{"formula": "Ca2Fe2Ge2N(010)", "sg": "C2/m", "case": "5.9 Å thick", "xc": "GGA-PBEsol", "work function Φ [eV]": 3.78}
{"formula": "La2Ir4ZnGe3", "sg": "P-4m2", "case": "neutral Ir vacancy (site 1 of 3), simulation box of 30 atoms", "xc": "HISS", "density of states within about 0.4 eV of the Fermi energy [states/eV per atom]": 0.417}
{"formula": "C40 WSi2", "case": "Be-for-Si substitution, 1 in every 18 substituted", "xc": "r²SCAN", "energy of substitution [eV]": -0.55}
{"formula": "Y4CuIn(001)", "sg": "P21/m", "case": "8.4 Å thick", "xc": "r²SCAN", "work function Φ [eV]": 3.72}
{"formula": "Ba3Ir4In4", "sg": "I-42m", "case": "neutral In-on-Ir antisite, 33-atom simulation cell, with respect to the elemental phases", "xc": "r²SCAN", "formation enthalpy [eV]": 0.18}
{"formula": "CoCu4", "case": "film with its surfaces parallel to the (0001) planes, slab thickness ca. 10 Å, Miller indices {111} referred to the underlying cubic lattice", "xc": "GGA-PBEsol", "unit-cell parameter a [Å]": 2.495, "average nearest-neighbor distance [Å]": 2.495, "height difference Δz between the highest and lowest atoms [Å]": 8.205}
{"formula": "Sc12ZnIn3", "sg": "P4/mmm", "case": "Pb-for-In substitution (site 2 of 2), 1 in every 6 substituted", "xc": "r²SCAN", "density of states within about 0.4 eV of the Fermi energy [states/eV per atom]": 1.399}
{"formula": "AgSb3Te4", "sg": "I4/mmm", "xc": "MACE-MPA-0 (machine-learned potential)", "atomic volume [A^3/atom]": 30.5}
{"formula": "HgSn3SbP", "sg": "P21/m", "xc": "GGA-PBEsol", "density of states within about 0.4 eV of the Fermi energy [states/eV per atom]": 0.403}
{"formula": "V3W(110)", "sg": "Fm-3m", "case": "10.6 Å thick", "xc": "LDA+SOC", "work function Φ [eV]": 5.04}
{"formula": "Fe3Pt", "sg": "I4/mmm", "xc": "GGA-PBEsol", "total magnetic moment per atom [μ_B/atom]": 2.04, "expt.": "Fe3Pt (Cu3Au type, Pm-3m): saturation moment per atom 2.24 μB (0 K, ordered state)"}
{"formula": "Mg7NiO8", "sg": "P4/mmm", "case": "neutral Mg vacancy (site 1 of 4), simulation box of 32 atoms", "xc": "HSE", "remark": "doubtful: a hybrid seldom loses a moment, so this one has probably kept a false state from its start", "calculated max. energy gap near EF [eV]": 3.414, "calculated energy separation between the highest filled and lowest empty states [eV]": 0.000, "total magnetic moment per cell [μ_B]": 0.000, "maximum spin magnetic moment on a single atom [μ_B]": 0.005}
{"formula": "Hf2Ga2Al", "sg": "Fdd2", "xc": "GGA-PBEsol", "atomic volume [A^3/atom]": 17.2}
{"formula": "In2TiO3(100)", "sg": "Pnma", "case": "12.0 Å thick", "xc": "GGA-PBEsol", "ionisation energy [eV]": 4.71}
{"formula": "ordered GaTe0.5Se0.5", "sg": "P2/m", "xc": "rev-vdW-DF2", "atomic volume [A^3/atom]": 28.0}
{"formula": "LiAuHg4In2S8", "sg": "Pm", "xc": "MACE-MPA-0 (machine-learned potential)", "modulus of rigidity (Hill average) [GPa]": 12.79, "E_Hill [GPa]": 33.62, "frequency of the highest optical mode at Γ in the computed cell [1/cm]": 328.0, "VRH Poisson's ratio": 0.314, "isotropic aggregate VP [km s⁻¹]": 2.813, "isotropic aggregate VS [km s⁻¹]": 1.465}
{"formula": "CrRh3", "case": "film with its surfaces parallel to the (100) planes, ~8 Å thick", "xc": "GGA-PBEsol", "unit-cell parameter a [Å]": 3.741, "unit-cell parameter b [Å]": 7.465, "average nearest-neighbor distance [Å]": 2.541, "height difference Δz between the highest and lowest atoms [Å]": 5.495}
{"formula": "ZrTaNb9", "sg": "Cm", "xc": "r²SCAN", "average distance from Ta to its 8 nearest neighbors [Å]": 2.902, "average distance from Zr to its 8 nearest neighbors [Å]": 2.931}
{"formula": "Sn2Si3GeSe12", "sg": "P1", "xc": "HSE", "average distance from Si to its 4 nearest neighbors [Å]": 2.281}
{"formula": "InGa3Te2Se2", "sg": "R3m", "case": "neutral Se vacancy (site 1 of 2), simulation box of 32 atoms", "xc": "HSE06+D3(BJ)", "calculated max. energy gap near EF [eV]": 1.069, "calculated energy separation between the highest filled and lowest empty states [eV]": 1.069}
{"formula": "Ir3Rh2", "sg": "I4/mmm", "case": "neutral Ir vacancy (next to 8 Ir and 4 Rh), 25-atom simulation cell, Rh-rich chemical potentials", "xc": "MS-B86bl", "remark": "doubtful: it includes the strain energy of another functional's geometry", "formation enthalpy [eV]": 1.95}
{"formula": "Mo2SSe2Te", "sg": "Cm", "case": "sheet, 3 layers", "xc": "rVV10", "average electron effective mass [m_0]": 0.65}
{"formula": "NaCNS", "sg": "Pnma", "case": "(110) surface, 9.6 Å film", "xc": "HSE12s", "calculated E_gap [eV]": 4.29}
{"formula": "ordered Ge1.5Si2.5C3", "sg": "Cm", "case": "neutral Si vacancy (site 4 of 5), simulation box of 42 atoms", "xc": "TASK", "density of states within about 0.4 eV of the Fermi energy [states/eV per atom]": 0.079}